Computed values

Crystal & Functional & Result \\
\hline
Ti(N(CH3)2)3Cp adsorbed on Si-terminated C49-TiSi2(021) (axes a < c < b) & rev-vdW-DF2 & zero-point energy change on adsorption 0.1 eV; net Bader charge on the adsorbate -0.06 e; work function change on adsorption (one adsorbate per 1.9 nm²) -1.35 eV; highest harmonic wavenumber of the adsorbate 3149 cm-1 \\
adsorbed HN(CH3)2 on Al-terminated Al3Ti(110) & rev-vdW-DF2 & zero-point energy change on adsorption 0.07 eV; net Bader charge on the adsorbate -0.10 e; work function change on adsorption (one adsorbate per 1.4 nm²) -0.76 eV; highest harmonic wavenumber of the adsorbate 3293 cm-1 \\